DFT results

Compound & Symmetry & System & Theory & Remark & Result \\
\hline
cubic antiperovskite Na$_{3}$TeH & - & Sb on the Te site, sublattice concentration 1/8 & PBEsol & - & net spin moment of the cell 1 μB; largest spin moment on one atom 0.488 μB \\
AgNi$_{2}$GaF$_{8}$ & No. 65 & neutral Ni monovacancy, 24-atom simulation cell & r2SCAN & doubtful: two programs disagree under PBEsol & net spin moment of the cell 6 μB \\